Calculated properties

| Formula | Symmetry | Case | Theory | Remark | Result |
|---|---|---|---|---|---|
| zinc-blende GaSb | F-43m | hydrogen interstitial, charge state +1 | r2SCAN | such values missed their lab check, which had only other elements; one k-point can split like atoms by about 0.3 eV | initial-state Sb 3d core-level binding energy shift relative to the pristine crystal for an atom 1.8 Å from the defect center 0.77 eV; initial-state Ga 2p core-level binding energy shift relative to the pristine crystal for an atom 1.8 Å from the defect center 0.51 eV; initial-state Sb 3d core-level binding-energy shift relative to the perfect crystal, averaged over 3 atoms 3.4 Å from the defect center 0.27 eV; initial-state Ga 2p core-level binding-energy shift relative to the perfect crystal, averaged over 3 atoms 3.5 Å from the defect center 0.25 eV; initial-state Sb 3d core-level binding-energy shift relative to the perfect crystal, averaged over 3 atoms 4.5 Å from the defect center 0.21 eV; initial-state Ga 2p core-level binding-energy shift relative to the perfect crystal, averaged over 3 atoms 4.5 Å from the defect center 0.22 eV |
| adsorbed CHCCHCCF2 → adsorbed CCCHCCF2 + adsorbed H on θ-CuAl2(101) with Al/Cu termination | - | - | optB88-vdW//rev-vdW-DF2 | the same calculation in rev-vdW-DF2 missed its lab check; the surface itself rearranges | activation barrier relative to the adsorbed reactant 1.44 eV; saddle-point energy with respect to the gaseous reactant -1.74 eV |